GGA-PBE run on TiSi (titanium silicide) (Cmmm, no. 65), +1.6% equibiaxial strain in (010) finished: lowest optical phonon at the zone centre (negative if imaginary) = 149.9 cm⁻¹
PET-OMat-S (machine-learned potential) run on MoSi2-type Au2Al, -3% uniaxial strain parallel to [001] finished: lowest optical phonon at the zone centre (negative if imaginary) = 83.78 cm⁻¹
GGA-PBEsol run on MgZn5STe5 (P3m1) finished: lowest optical phonon at the zone centre (negative if imaginary) = 22.55 cm⁻¹
GGA-PBE run on ZrTiO4 (zirconium titanium oxide) (P2_12_12, no. 18), -1.5% equibiaxial strain in (010) finished: lowest optical phonon at the zone centre (negative if imaginary) = 96.04 cm⁻¹, mean electronic relative permittivity = 6.252, long-wavelength refractive index (mean over directions) = 2.500; vs measured: ZrTiO4 (Pbcn): refractive index 2.2 (film, at 500 nm)
r²SCAN run on hcp Ru (P6_3/mmc, no. 194), +2.25% equibiaxial strain in (0001) finished: lowest optical phonon at the zone centre (negative if imaginary) = 190.6 cm⁻¹
PET-OMAD-S+D3(BJ) (machine-learned potential) run on CdHgCl4 (C2/m) finished: lowest optical phonon at the zone centre (negative if imaginary) = 33.52 cm⁻¹
SevenNet-l3i5 (machine-learned potential) run on Ag2SiO3 (Cmcm) finished: lowest optical phonon at the zone centre (negative if imaginary) = 19.48 cm⁻¹
GGA-PBE run on VSe2 (vanadium selenide), 2D sheet, both in-plane lattice constants changed by +2% finished: lowest optical phonon at the zone centre (negative if imaginary) = 113.1 cm⁻¹
PBE+D4+SOC run on Se (P3_121, no. 152) finished: lowest optical phonon at the zone centre (negative if imaginary) = 125.5 cm⁻¹
PET-OMat-S (machine-learned potential) run on Au2NiIn (Pmmm) finished: lowest optical phonon at the zone centre (negative if imaginary) = 51.40 cm⁻¹
Stillinger-Weber (force field) run on Cd1 Se3 Te3 Zn5 (P3m1, no. 156) finished: lowest optical phonon at the zone centre (negative if imaginary) = 30.63 cm⁻¹
SevenNet-l3i5 (machine-learned potential) run on GeTeO4 (Cmmm) finished: lowest optical phonon at the zone centre (negative if imaginary) = 48.31 cm⁻¹
MACE-MPA-0 (machine-learned potential) run on Pb2 S1 Se1 (P4/mmm, no. 123), -1% uniaxial strain parallel to [001] finished: lowest optical phonon at the zone centre (negative if imaginary) = -48.61 cm⁻¹
PET-OMat-S (machine-learned potential) run on La-Hg compound LaHg2 (P6/mmm, no. 191), -1% equibiaxial strain in (0001) finished: lowest optical phonon at the zone centre (negative if imaginary) = 33.46 cm⁻¹
RPBE run on hexagonal GaN finished: lowest optical phonon at the zone centre (negative if imaginary) = 136.0 cm⁻¹, mean electronic relative permittivity = 6.096, long-wavelength refractive index (mean over directions) = 2.469; vs measured: electronic permittivity 5.35 (hexagonal, 298 K), refractive index 2.4 (wurtzite, at 555 nm, 300 K)
PET-MAD-S 1.6 (machine-learned potential) run on Ag-Cu-In compound AgCuIn4 (I422, no. 97), +3% uniaxial strain parallel to [001] finished: lowest optical phonon at the zone centre (negative if imaginary) = 51.66 cm⁻¹
GGA-PBEsol run on AlB2-type NbB2, -1.2% equibiaxial strain in (0001) finished: lowest optical phonon at the zone centre (negative if imaginary) = 437.1 cm⁻¹
GGA-PBE run on InScO3 (indium scandium oxide) (R3c, no. 161), keeping the InAlO3 lattice finished: lowest optical phonon at the zone centre (negative if imaginary) = 149.1 cm⁻¹, mean electronic relative permittivity = 4.567
LDA run on Pb2HfZrO6 (lead hafnium zirconium oxide) (P4/mmm, no. 123), under 8 GPa pressure finished: lowest optical phonon at the zone centre (negative if imaginary) = -143.2 cm⁻¹
r²SCAN run on In3Ga2AlN6 (P3m1) finished: lowest optical phonon at the zone centre (negative if imaginary) = 52.79 cm⁻¹
GGA-PBEsol run on La-Pd-Pb compound La2Pd2Pb (P4/mbm, no. 127) finished: lowest optical phonon at the zone centre (negative if imaginary) = 48.35 cm⁻¹
GGA-PBE run on γ-Si3N4 (Fd-3m), +1% biaxial strain in the (001) plane, other dimensions held finished: lowest optical phonon at the zone centre (negative if imaginary) = 292.9 cm⁻¹, mean electronic relative permittivity = 5.362, long-wavelength refractive index (mean over directions) = 2.316, birefringence (extraordinary less ordinary index) = -0.009; vs measured: unstrained Si3N4 (amorphous): refractive index 2.05 (298 K); unstrained Si3N4 (phase not stated): electronic permittivity 4
MACE-MPA-0 (machine-learned potential) run on HfZrO4 (hafnium zirconium oxide) (P-4m2, no. 115) finished: lowest optical phonon at the zone centre (negative if imaginary) = 38.71 cm⁻¹
MACE-MPA-0 (machine-learned potential) run on MgZnAl4S8 (F-43m) finished: lowest optical phonon at the zone centre (negative if imaginary) = 121.3 cm⁻¹
r²SCAN run on Mo1 S1 Se1, 2D sheet, both in-plane lattice constants changed by +2% finished: lowest optical phonon at the zone centre (negative if imaginary) = 202.5 cm⁻¹
GGA-PBEsol run on Cu2ScGaO4 (copper scandium gallium oxide) (P-3m1, no. 164) finished: lowest optical phonon at the zone centre (negative if imaginary) = 50.46 cm⁻¹, mean electronic relative permittivity = 6.064, long-wavelength refractive index (mean over directions) = 2.463
MACE-MPA-0 (machine-learned potential) run on Cl1 Cs3 I3 Rb1 (R-3m, no. 166) finished: lowest optical phonon at the zone centre (negative if imaginary) = -46.16 cm⁻¹
PET-MAD-S 1.6 (machine-learned potential) run on TaNbN2 (tantalum niobium nitride) (P-6, no. 174) finished: lowest optical phonon at the zone centre (negative if imaginary) = 159.5 cm⁻¹
GGA-PBEsol run on InBSF4 (F-43m) (remark: doubtful) finished: lowest optical phonon at the zone centre (negative if imaginary) = -55.45 cm⁻¹
PET-OMat-S (machine-learned potential) run on Th3Ge2 (thorium germanide) (P4/mbm, no. 127), under biaxial strain of -2.25% in the (001) plane, other dimensions fixed finished: lowest optical phonon at the zone centre (negative if imaginary) = 61.32 cm⁻¹
r²SCAN run on Si2GeSn (P3m1), -3% biaxial strain in the (0001) plane finished: lowest optical phonon at the zone centre (negative if imaginary) = 60.51 cm⁻¹
PET-MAD-S 1.6 (machine-learned potential) run on TaNb4N5 (tantalum niobium nitride) (Cm, no. 8) finished: lowest optical phonon at the zone centre (negative if imaginary) = 164.9 cm⁻¹